dissociation of adsorbed CH₃CCHC(CH₃)O into adsorbed CH₃CCHCCH₃ and O on the Al/Sc-terminated Al₃Sc(111) surface
functional: rev-vdW-DF2
remark: this method missed its lab check
transition-state energy relative to the adsorbed reactant: 0.58 eV

interstitial O at the (8 9̄ 1 12)/(3 2 5̄ 1̄8) asymmetric grain boundary (64°) of hcp Ru, rank 116 among 159 sites, lowest MLIP energy first, solute density 0.8 nm⁻²
functional: r²SCAN
min. O-Ru interatomic distance, d_min: 1.91 Å
Bader charge of the O solute: -0.98 e
volume of the Voronoi polyhedron around the O solute: 10.1 Å^3

CH₃C(CH)N(ads) on Co(0001)
functional: rev-vdW-DF2
remark: this method missed its lab check
ΔEf (vs. CH₄(g), NH₃(g), H₂(g)): 2.71 eV

exchange reaction TiCl₄(g) + AlH₃(g) → TiHCl₃(g) + AlH₂Cl(g)
functional: ωB97X-D3(BJ)
r_Ti–H (new bond in product 1): 1.65 Å
Mayer bond order (MBO) of the newly formed Ti–H bond in the first product: 0.97
Hirshfeld charge of Ti in the first product: 0.44 e
length of the new aluminum–chlorine bond in the second reaction product: 2.10 Å
Al-Cl Mayer BO (bond formed, product 2): 1.18
Hirshfeld charge of the aluminum atom in the second product: 0.52 e